Computed values

## a-SiO₂ (4.1 OH/nm²), reaction [C6H4N3]* + HfCp(NMe2)3 → NMe2* + [C6H4N3]Hf(C5H5)(NMe2)2 (HfCp(NMe2)3 = (cyclopentadienyl)tris(dimethylamido)hafnium) at a full inhibitor layer of benzotriazole (bound by benzotriazole + OH* → C6H4N3* + H2O; 2.1 per nm²), 1.45 nm² cell
HSE06-D3(BJ)//r2SCAN+rVV10 results
remark: not checked against measurements; one patch of a glass that a learned potential made; the slab has a lower form
adsorbed-product state energy with respect to the isolated reactants: -1.51 eV

## clean (110) surface of Mo, reaction Mo(CO)6 → Mo(CO)5* + CO* (dissociative adsorption), 1.12 nm² cell
rev-vdW-DF2//r2SCAN+rVV10 results
remark: not checked against measurements
E(product) − E(separated reactants): -5.09 eV
E_rxn at the most stable site found (product vs. separated reactants): -5.68 eV

## dissociation step *CH₂C(O)CHC(C)O → *CH₂C(CH)O + *CCO on the (0001) facet of Ru
r2SCAN+rVV10//rev-vdW-DF2 results
remark: not checked against measurements
energy of reaction with all species adsorbed separately: 0.21 eV

## hydroxylated m-ZrO₂(1̄11) with 4.5 bridging OH/nm², reaction [C4H9S]* + MoCl5 → Cl* + [C4H9S]MoCl4 at a full inhibitor layer of butanethiol (bound by BuSH + OH* → C4H9S* + H2O; 3.0 per nm²), 1.33 nm² cell
r2SCAN+rVV10 results
remark: not checked against measurements; in the adsorbed product the ligand only bridges to the surface
adsorbed-product state energy with respect to the isolated reactants: -2.15 eV

## splitting of CH₃NCH* into CH₃N* + CH* on the mixed nitrogen/titanium-terminated TiN(100) surface
RPBE//rev-vdW-DF2 results
remark: not checked against measurements
energy of reaction with all species adsorbed separately: 1.14 eV

## the reaction WF5* + AlH3F* → WHF5* + AlH2F* on W(110)
r2SCAN+rVV10//rev-vdW-DF2 results
remark: this method puts whole depositions too far uphill
energy of reaction with all species adsorbed separately: 0.97 eV